## In2Bi (P63/mmc), (11-20) surface
r2SCAN results
r2SCAN energy change on adsorption of CO2 without dissociation: -0.09 eV

## Na4Bi2S (I4/mmm), (1 0 1) surface plane
r2SCAN results
r2SCAN energy change on adsorption of CO2 without dissociation: -0.77 eV

## Pd3B (P6_322), (11-20) surface plane
r2SCAN results
r2SCAN energy change on adsorption of CO2 without dissociation: -0.22 eV

## Li4Rh4Pd4Pt4Ge3Si3 (C2/m), (1 0 0) surface plane
r2SCAN results
r2SCAN energy change on adsorption of CO2 without dissociation: -0.33 eV

## Zr3ON3 (I-43m), (1 0 0) surface plane
r2SCAN results
r2SCAN energy change on adsorption of CO2 without dissociation: -1.76 eV

## SrLaPt6P2 (P4mm), (2 0 1) surface plane
r2SCAN results
r2SCAN energy change on adsorption of CO2 without dissociation: -0.87 eV

## Sc2In2N (R-3m), (0001) surface plane
r2SCAN results
r2SCAN energy change on adsorption of CO2 without dissociation: -0.06 eV

## NaNi6In13 (I-4m2), (1 1 2) surface plane
r2SCAN results
r2SCAN energy change on adsorption of CO2 without dissociation: -0.47 eV

## antiperovskite Ni3InN, (1 0 0) surface plane
r2SCAN results
r2SCAN energy change on adsorption of CO2 without dissociation: -0.07 eV

## LiNi5Sn3 (P63/mcm), (10-10) surface
r2SCAN results
r2SCAN energy change on adsorption of CO2 without dissociation: -1.42 eV

## Li2Pd4GeSi (P4/mmm), (1 1 2) surface plane
r2SCAN results
r2SCAN energy change on adsorption of CO2 without dissociation: -0.53 eV

## Rh3In5SiTe (Fmm2), (100) surface
r2SCAN results
r2SCAN energy change on adsorption of CO2 without dissociation: -0.26 eV